hybrid DFT (HSE06) gives an interfacial N dangling bond backed by three Ga, with F added, in SiO2 on the polar faces of GaN (1.1 Å deep in GaN, interface 2, N-face (000-1) GaN/SiO2) (remark: one site in one model; one charge is only metastable; a lower structure may be missing; the carrier is trapped on other atoms nearby; this method missed its lab check) an Et − Ev (+2/+1), GaN of -0.52 eV.